Simulation summary

Ge–Ge bond oxidation by H2O2 in water (Ge(GeH3)(SiH3)(OH)-GeH3 cluster model of SiGe), reactants plus 3 explicit H2O, etchant conc. 1 M, multistep oxidative route by r2SCAN-D4/SMD//B3LYP-D4 (remark: this method missed its lab check) => Gibbs energy of the reactant complex relative to the separated reactants (25 °C) 17.2 kJ/mol, Gibbs energy of the intermediate relative to the separated reactants (adduct, 25 °C) 99.2 kJ/mol, Gibbs energy of the second transition state relative to the separated reactants (Ge-O forms, Ge-Ge breaks, O-O breaks and H transfer, 25 °C) 104.0 kJ/mol, Gibbs energy of the product complex relative to the separated reactants (25 °C) -346.1 kJ/mol
dissociation of gas-phase NBr3 on electron capture into neutral Br and a loose fragment complex of overall formula NBr2⁻ by ωB97M-V//ωB97X-D3(BJ) (remark: not checked against measurements) => thermochemical threshold energy at 0 K -1.20 eV
the gas-phase dissociative electron attachment e⁻ + RuO2I → RuO2 + I⁻ by CCSD(T)//ωB97X-D3(BJ) (remark: not checked against measurements; some of this molecule's thresholds have a large triples correction) => thermochemical threshold energy at 0 K -0.66 eV
reaction Ir(EtCp)* → Ir(cyclo[C(CHCH3)CHCHCHCH])* + H* on Ir(211) by harmonic transition-state theory on r2SCAN+rVV10//rev-vdW-DF2 (remark: the same calculation in rev-vdW-DF2 missed its lab check on barriers) => log10 of the forward rate constant in s⁻¹ (200 °C) 8.6, log10 of the forward rate constant in s⁻¹ (300 °C) 9.4, log10 of the forward rate constant in s⁻¹ (400 °C) 9.9, log10 of the backward rate constant in s⁻¹ (300 °C, per site at unit coverages) -0.3
the gas-phase ion-pair formation e⁻ + InMe2(OCH2CF3) → InMe(OCH2CF3)⁺ + CH3⁻ + e⁻ by B2GP-PLYP-D3(BJ)//ωB97X-D3(BJ) (remark: not checked against measurements) => thermochemical threshold energy at 0 K 9.23 eV
antipolar orthorhombic (Pbca) Hf0.5Zr0.5O2 doped with 6.25 cat.% Ti, coherent with the (111) plane of the polar phase at +2% biaxial strain, in its own most stable orientation, one SQS supercell (Hf15Zr15Ti2O64) by r2SCAN+rVV10 (remark: not checked against measurements) => energy relative to the polar Pca21 film 5.0 meV per formula unit
clean Ge(001)-(2×1) capped with a single atomic layer of As, reaction 2 As (top layer) → As2(g) + a dimer vacancy (desorption of a group V dimer) at the two atoms of one dimer (bare As and bare As), 2.56 nm² surface cell by rev-vdW-DF2//r2SCAN+rVV10 (remark: not checked against measurements; for the first to leave a perfect terrace) => reaction energy (to the separated products) 4.61 eV
amorphous indium gallium zinc oxide (In:Ga:Zn = 2:2:1 in atomic ratio) with interstitial hydrogen, q = -1, H–Zn = 1.68 Å, H–Ga = 1.69 Å, nearest O at 2.56 Å from H by r²SCAN (remark: a learned potential made the glass; this method's wavenumbers just missed their lab check) => highest harmonic wavenumber of H 1588 cm-1, Bader charge of H -0.43 e